Calculated properties

Within r2SCAN+U, FeSc(BO$_{3}$)$_{2}$ in No. 148 (temperature: 300, grain: 20) is found to have a r2SCAN+U BTE 4ph share of heat-carrying phonon scattering at T = 300 K of 4.0 % and a r2SCAN+U BTE phonon MFP at 50% thermal conductivity accumulation at 300 K of 34.9 nm.
YCuZnAs2 in #156 was studied in r2SCAN, where its magnetization M equals 0.00 Bohr magnetons per atom.